First-principles data

- ZnNiZrSi2 (I-4m2): SevenNet-0 (machine-learned potential) lowest optical phonon at the zone centre (negative if imaginary) 124.7 cm⁻¹
- Al3CoW4 (Cm): PET-OMat-S (machine-learned potential) lowest optical phonon at the zone centre (negative if imaginary) 68.06 cm⁻¹
- CuRu3La4 (Pmm2): PET-OMat-S (machine-learned potential) lowest optical phonon at the zone centre (negative if imaginary) 43.22 cm⁻¹
- CuPtRhTi (Pmmm): HSE06 lowest optical phonon at the zone centre (negative if imaginary) 133.4 cm⁻¹
- Ni3Mo2Al (P4/mmm): PBEsol lowest optical phonon at the zone centre (negative if imaginary) 110.2 cm⁻¹
- AlPt2Ca2 (Immm): PET-OMat-S (machine-learned potential) lowest optical phonon at the zone centre (negative if imaginary) 87.21 cm⁻¹
- C3H20N4S10 (Fmm2), pressurized to 0.5 GPa: rVV10 lowest optical phonon at the zone centre (negative if imaginary) 18.22 cm⁻¹
- OsBa3Sb2O6 (P-3m1): CHGNet 0.3.0 (machine-learned potential) lowest optical phonon at the zone centre (negative if imaginary) -67.92 cm⁻¹
- AlIrCaO6 (P-31c): SevenNet-0 (machine-learned potential) lowest optical phonon at the zone centre (negative if imaginary) 57.42 cm⁻¹
- ScNbCoZn (P4mm): MACE-MPA-0 (machine-learned potential) lowest optical phonon at the zone centre (negative if imaginary) 86.59 cm⁻¹
- Zn2CdMg2Se5 (I-4m2): SevenNet-0 (machine-learned potential) lowest optical phonon at the zone centre (negative if imaginary) 34.38 cm⁻¹
- Al3Mo3NbTi (Pmm2): PET-OMat-S (machine-learned potential) lowest optical phonon at the zone centre (negative if imaginary) 63.20 cm⁻¹
- C6H4ClNO2 (P1), pressurized to 6 GPa: r²SCAN+D3(BJ) lowest optical phonon at the zone centre (negative if imaginary) 102.6 cm⁻¹
- Ga2Cu3Au3 (Pmmm): HSE06 (remark: doubtful: it relaxed to a cell whose proportions differ from the given one's by over 8%) lowest optical phonon at the zone centre (negative if imaginary) 38.55 cm⁻¹
- TiFe2Al (P4/mmm), -2.25% biaxial strain in the (100) plane, other dimensions held: PBEsol lowest optical phonon at the zone centre (negative if imaginary) 211.7 cm⁻¹
- NbPt2Ge2 (I4/mmm): PET-OMat-S (machine-learned potential) lowest optical phonon at the zone centre (negative if imaginary) -45.23 cm⁻¹